Calculated properties

a free-standing (110) slab of tetragonal (P42/nmc) ZrO₂ with 6 cation layers (indexed with a = 3.6 Å, b = 3.6 Å, c = 5.2 Å, 2 × (O → 2 F) per 26 Å² surface cell on each side) was studied in r²SCAN+rVV10 (remark: not checked against measurements; it may have no barrier to the lower form; only metastable), where its avg. F bond length (F CN = 2, higher-E_vac side) equals 2.12 Å, its ⟨q_Bader⟩ of F bound to 2 cations at the higher-E_vac surface equals -0.75 e, its avg. O bond length (O CN = 3, higher-E_vac side) equals 2.12 Å and its ⟨q_Bader⟩ of O bound to 3 cations at the higher-E_vac surface equals -1.33 e.
Within r²SCAN+rVV10, a vacuum-separated HfO₂ (001) slab containing 8 cation planes and constructed from the non-centrosymmetric orthorhombic structure (space group Pca2_1) (c as polar axis, F⁻ bound to the positive polar surface and F on O sites of the negative one, areal density 1 per 26 Å² each) (remark: not checked against measurements) is found to have a ⟨dM–F⟩ for μ_2-F at the negative polar surface of 2.13 Å, an average Bader charge of 2-fold cation-coordinated fluorine at the negatively polarized surface of -0.76 e, a ⟨dM–O⟩ for μ_2-O at the negative polar surface of 1.98 Å, an average Bader charge of 2-fold cation-coordinated oxygen at the negatively polarized surface of -1.20 e, a ⟨dM–O⟩ for μ_3-O at the negative polar surface of 2.16 Å and an average Bader charge of 3-fold cation-coordinated oxygen at the negatively polarized surface of -1.35 e.
Within r²SCAN+rVV10, a free-standing (001) slab of tetragonal (P42/nmc) Hf₀.₅Zr₀.₅O₂ with 6 cation layers (3.6 x 3.6 x 5.2 Å reference cell for hkl, interleaved Hf and Zr planes, top and bottom surfaces each with 1 HF adsorbed per 26 Å² cell) (remark: not checked against measurements; the film left that phase as it relaxed, and what it became depends on the search) is found to have an avg. bond length of surface F (CN = 2) of 2.11 Å, an average q_Bader of surface F bound to 2 cations of -0.75 e, an avg. bond length of surface O (CN = 2) of 1.99 Å, an average q_Bader of surface O bound to 2 cations of -1.22 e, an avg. bond length of surface O (CN = 3) of 2.14 Å and an average q_Bader of surface O bound to 3 cations of -1.34 e.